Within SG4, a neutral vacant phosphorus site (VP) (site 3 of 3) in monoclinic La6P5S (C2/m, monoclinic) (36 atoms/cell) is found to have a density of states within about 0.4 eV of the Fermi level of 0.351 states/eV per atom.
Within DFT-LDA, triclinic Sc-Zr-Co compound Sc2Zr3Co2 (P-1, triclinic) is found to have a density of states within about 0.4 eV of the Fermi level of 1.185 states/eV per atom.
monoclinic Sc-Pd-Cu compound Sc8PdCu2 (C2/m, monoclinic) was studied in HSE06 hybrid DFT, where its density of states within about 0.4 eV of the Fermi level equals 0.607 states/eV per atom.
Within DFT (PBEsol), a substitutional niobium impurity at the uranium site (NbU) in AlB2-type uranium diboride (sublattice concentration 1/12) is found to have a density of states within about 0.4 eV of the Fermi level of 0.899 states/eV per atom.
Within r2SCAN meta-GGA, a substitutional iron impurity at the indium site (FeIn) (6-fold site) in trigonal Pt-In compound Pt2In3 (P-3m1, trigonal) (dopant: Fe, 11.1%) is found to have a density of states within about 0.4 eV of the Fermi level of 0.302 states/eV per atom, a spin polarisation near the Fermi level of -20.82 %, a net spin moment of the cell of 3.59 μB and a largest spin moment on one atom of 3.435 μB.
A substitutional niobium impurity at the tantalum site (NbTa) in tetragonal Ta4AlGe (tantalum aluminum germanide) (P4/mcc, tetragonal) (sublattice concentration 1/16) was studied in DFT (PBEsol), where its density of states within about 0.4 eV of the Fermi level equals 0.613 states/eV per atom.
Within BEEF-vdW, a substitutional tin impurity at the indium site (SnIn) (9-fold site) in tetragonal La-Pt-In compound LaPtIn3 (I4mm, tetragonal) (sublattice concentration 1/15) is found to have a density of states within about 0.4 eV of the Fermi level of 0.489 states/eV per atom.
Tl substituting for In (3-fold site) in Ba2AgIn2 (C2/m) (1 in 12) was studied in rev-vdW-DF2, where its density of states within about 0.4 eV of the Fermi level equals 0.592 states/eV per atom.
A neutral Co-on-Ru antisite in LaRuCoB2 (I-4m2) (25-atom cell) was studied in r2SCAN meta-GGA, where its density of states within about 0.4 eV of the Fermi level equals 0.386 states/eV per atom.
Hf2VSe6 (R-3) was studied in r²SCAN+rVV10 (remark: doubtful: the cells may be in different spin or electronic states, so their differences needn't come from the stated change), where its density of states within about 0.4 eV of the Fermi level equals 0.370 states/eV per atom, its spin polarisation near the Fermi level equals 69.07 % and its largest spin moment on one atom equals 1.475 μB.
A neutral vacant germanium site (VGe) (next to 8 Ge, 2 Nb, 1 Si and 3 Ti) in monoclinic Ge5NbSi3Ti3 (P2, monoclinic) (36 atoms/cell) was studied in rSCAN, where its density of states within about 0.4 eV of the Fermi level equals 0.390 states/eV per atom.
A substitutional gold impurity at the copper site (AuCu) in tetragonal Ni-Cu-Al compound Ni2CuAl3 (P4/mmm, tetragonal) (sublattice concentration 1/4) was studied in HSE06 hybrid DFT, where its density of states within about 0.4 eV of the Fermi level equals 0.221 states/eV per atom.
Ni2Ag2In5Bi (P3m1) was studied in HSE06 hybrid DFT, where its density of states within about 0.4 eV of the Fermi level equals 0.341 states/eV per atom.
Within SCAN+rVV10, a neutral Ni vacancy in Zr2Pd3NiAl2 (P3m1) (32-atom cell) is found to have a density of states within about 0.4 eV of the Fermi level of 0.561 states/eV per atom.
Within OFR2, Ti2Ga (I4/mmm) is found to have a density of states within about 0.4 eV of the Fermi level of 0.724 states/eV per atom.
orthorhombic W-Mo compound WMo11 (Immm, orthorhombic) was studied in DFT-LDA, where its density of states within about 0.4 eV of the Fermi level equals 0.665 states/eV per atom.
A neutral vacant aluminum site (VAl) in trigonal La-Co-Al-Sn compound La3CoAl3Sn2 (P31m, trigonal) (27 atoms/cell) was studied in r2SCAN meta-GGA, where its density of states within about 0.4 eV of the Fermi level equals 0.492 states/eV per atom.
Within HSE12, a neutral vacant tellurium site (VTe) in monoclinic As2La4SbTe (P2/m, monoclinic) (32 atoms/cell) is found to have a density of states within about 0.4 eV of the Fermi level of 0.310 states/eV per atom.
A substitutional cobalt impurity at the nickel site (CoNi) in orthorhombic Hf2TiNi4Si4 (hafnium titanium nickel silicide) (Immm, orthorhombic) (sublattice concentration 1/12) was studied in DFT (PBEsol), where its density of states within about 0.4 eV of the Fermi level equals 0.435 states/eV per atom.
V2Fe3Si (P63/mmc) was studied in DFT (PBEsol), where its density of states within about 0.4 eV of the Fermi level equals 1.157 states/eV per atom, its spin polarisation near the Fermi level equals 1.04 %, its shear modulus (Hill average) equals 122.9 GPa, its Young's modulus (Hill average) equals 313.0 GPa, its elastic constant C11 equals 432.9 GPa and its elastic constant C12 equals 139.2 GPa.
Within r2SCAN meta-GGA, a substitutional zinc impurity at the tin site (ZnSn) in hexagonal Y-In-Sn compound Y10In3Sn3 (P-62m, hexagonal) (sublattice concentration 1/6) is found to have a density of states within about 0.4 eV of the Fermi level of 0.789 states/eV per atom.
Pd9ZnBi2 (P4/mmm) was studied in DFT (PBEsol), where its density of states within about 0.4 eV of the Fermi level equals 0.489 states/eV per atom.
Within HSE12s, a substitutional aluminum impurity at the germanium site (AlGe) in filled skutterudite BaGe12Pt4 (dopant: Al, 8.33%) is found to have a density of states within about 0.4 eV of the Fermi level of 0.379 states/eV per atom.
A neutral calcium interstitial (Ca_i) in orthorhombic Ca-Mg-Cu compound CaMgCu (Pbcm, orthorhombic) (24 atoms/cell) was studied in HSE06 hybrid DFT, where its density of states within about 0.4 eV of the Fermi level equals 0.423 states/eV per atom.